Computed values

At the r²SCAN level, a (110)-oriented monoclinic aluminum selenide surface in Cc, no. 9 (Se-terminated, with Se and Al beneath and, on the other side, Se-terminated, with Al and Se beneath) shows a surface energy γ̄ (mean of top and bottom surfaces) of 0.47 J/m^2 and a mean direction-averaged surface stress (tensile positive) of 0.3 N/m.